Calculations on Ga on the Zn site in Ti2RuZn [P4/mmm, #123] (1 out of 8) with OFR2 (remark: doubtful: it includes the strain energy of another functional's geometry) yield a ΔE_sub of -0.51 eV.
Calculations on Sr2Pd4BiSb [C2/c, #15] with r2SCAN yield a Bi–neighbour distance averaged over the 6 closest atoms of 2.829 Å and a Sb–neighbour distance averaged over the 6 closest atoms of 2.712 Å.